Simulation summary

When the reaction CH3OH* → CH3* + OH* on Ru(0001) precovered with 1.3 dmpd per nm² (1.59 nm² cell, dmpd: 2,4-dimethylpentadienyl) is calculated with RPBE//rev-vdW-DF2 (remark: a structure isn't fully relaxed; the clean surface's cell may differ in width), the ΔEa,app (covered − clean), with gas-phase reference states is -0.16 eV.